{"formula": "SrCaNiGa", "sg": "R3m", "xc": "r2SCAN+rVV10", "density of states within about 0.2 eV of the Fermi level [states/eV per atom]": 0.828, "mean Fermi velocity [10⁵ m/s]": 3.960}
{"formula": "InSn7", "sg": "I-42m", "xc": "hybrid DFT (HSE06)", "remark": "doubtful: the k-mesh, or the interpolation on it, may be too coarse", "density of states within about 0.2 eV of the Fermi level [states/eV per atom]": 0.436}
{"formula": "FeB-type titanium monosilicide", "case": "+1% equibiaxial strain in (001), other strain components zero", "xc": "hybrid DFT (HSE06)", "density of states within about 0.2 eV of the Fermi level [states/eV per atom]": 0.185}
{"formula": "Au2Cu", "sg": "I4/mmm", "xc": "BEEF-vdW", "density of states within about 0.2 eV of the Fermi level [states/eV per atom]": 0.296, "mean Fermi velocity [10⁵ m/s]": 10.71, "Drude plasma energy (mean over directions) [eV]": 8.352, "Drude plasma energy (in the basal plane) [eV]": 8.473, "Drude plasma energy (along c) [eV]": 8.105, "resistivity times mean free path, ρλ (mean over directions) [10⁻¹⁶ Ω m²]": 8.625}